First-principles data

At the SG4 level, cubic InScCaMg (F-43m) shows an average volume per atom of 25 A^3/atom. At the DFT-LDA level, trigonal GePb2 (P3m1) shows a formation energy from the elements of 0.3 eV atom⁻¹. At the BEEF-vdW level, monoclinic Sn2Cu2As3Sb (C2) shows a formation energy from the elements of 0.0 eV atom⁻¹. According to r2SCAN meta-GGA, tetragonal ZnCu2I4 (I-42m) (+1% [100] uniaxial strain) (remark: without LO-TO splitting) has an ω_max(Γ) of 171 cm-1. According to DFT (PBEsol), monoclinic Pb2KRbS3 (Cm) (remark: doubtful: the cell and its end members may not have kept one structure) has a mixing energy relative to K2Pb2S3 and Rb2Pb2S3 in the C2/m structure of 0.098 meV/atom. At the HSE06 hybrid DFT level, tetragonal Au4Cr (I4/m) (remark: not the ground state) shows an average volume per atom of 17 A^3/atom. At the mBEEF level, cubic HgLi2Se (Fm-3m) shows an average volume per atom of 19 A^3/atom. According to HSE06 hybrid DFT, MoAu5 (Cmmm) (remark: not the ground state; without LO-TO splitting) has an ω_max(Γ) of 167 cm-1.